[r²SCAN molecular dynamics] Ge in Fd-3m, germanium recoil atom, [-1 -0.52 -0.09] recoil in a 144-atom cell at 0 K, 4-fold Ge coordination, launched 43° from the vector to a bonded neighbour, initial line of flight passing 1.2 Å from the Ge atom 3.8 Å ahead (remark: not checked against measurements; from the kinematics of one head-on collision with a free atom): minimum H ion energy to give the threshold recoil (for any lasting damage) = 304 eV, minimum He ion energy to give the threshold recoil (for any lasting damage) = 82.8 eV, minimum B ion energy to give the threshold recoil (for any lasting damage) = 36.4 eV, minimum F ion energy to give the threshold recoil (for any lasting damage) = 24.9 eV, minimum Ar ion energy to give the threshold recoil (for any lasting damage) = 17.9 eV, minimum As ion energy to give the threshold recoil (for any lasting damage) = 16.4 eV
[r²SCAN+rVV10] Si32P4O74 supercell representing PSG with Si/P = 8, one Ar atom, lowest-energy interstitial site of one cell, centre 2.88 Å from the nearest pristine host atom, shortest contact with the host Ar···O 2.95 Å (remark: not checked against measurements; the glass is a bond-switching model): solution energy (from the free gas, negative if bound) = -0.11 eV, zero-point correction to the solution energy = 0.02 eV
[r²SCAN on r²SCAN+rVV10 geometries] α-cristobalite SiO2(101) with 4.9 single silanols per nm², Si atom (in SiH2; bonded to 2 H, and to O of the surface) of the adsorbed product of the step O-SiH2(NEt2)* + H → O-SiH2* + HNEt2 (earlier: SiH2(NEt2)2 binds at O-H and loses NEt2 as HNEt2), coverage 0.61 per nm² (remark: the product may have lower forms): Bader charge of Si (ground state) = 2.13 e, Bader charge of Si (with the core hole, counting its charge) = 1.84 e, local spin moment of Si (ground state) = 0.27 μB, local spin moment of Si (with the core hole) = 0.34 μB, adsorbate's gain of Bader electrons with the core hole (which overstates the charge transfer) = 0.38
[HSE06 on r²SCAN+rVV10 geometries] the 180° domain wall on (010) in polar orthorhombic (Pca21) HfO2, with the tetragonal pattern reversed and the polar layers shifted by half a cell, at -1% biaxial strain across the polar axis (remark: not checked against measurements; the cell's two walls differ; a lower form on the path isn't counted): wall energy = 336.6 mJ/m², barrier for the whole wall to move one step (with oxygen staying in its cation tetrahedron) = 492.3 mJ/m²
[transition-state theory on rev-vdW-DF2//r²SCAN+rVV10] bare TiN(100) surface, reaction APTES → Si(OEt)2(C3H8N)* + OEt* (APTES = (3-aminopropyl)triethoxysilane), 1.16 nm² surface unit cell, gas-phase pressure of 10 Pa (remark: this method missed its lab check on sticking probabilities; crowded by its periodic images): Arrhenius activation energy of the reaction from the adsorbed state (250 °C) = 0.76 eV, log10 of the rate constant of the reaction from the adsorbed state in s⁻¹ (250 °C) = 7.2, log10 of the forward rate per site in s⁻¹, ignoring the reverse reaction (250 °C) = 4.2
[BEEF-vdW on rescaled rev-vdW-DF2 geometries] F in place of one W atom 4.4 Å below the W(110) surface, F relaxes off the site (remark: the same calculation in rev-vdW-DF2 missed its lab check on pure metals): substitution energy (F taken from gaseous HF minus ½ H2, W returned to solid W) = 4.89 eV
[ωB97M-V//ωB97X-D3(BJ)] the gas-phase dissociation TiCl4(SMe2)⁻ → TiCl3(SMe2)⁻ + Cl (remark: not checked against measurements; far from the other functionals): dissociation energy at 0 K = 4.20 eV
[r²SCAN on HSE06 geometries] cubic Y2O3 in Ia-3, native O interstitial (O_i), charge -1, spin 1/2, about C1 symmetry, nucleus: Y with 6 O at 2.24 to 2.30 Å, 4.21 Å from the atom with the most spin (remark: this charge is never the stable one; the isotropic part lacks core polarization): isotropic ⁸⁹Y hyperfine coupling a = -3.52 MHz, axial ⁸⁹Y hyperfine coupling b (A∥ = a + 2b) = -1.51 MHz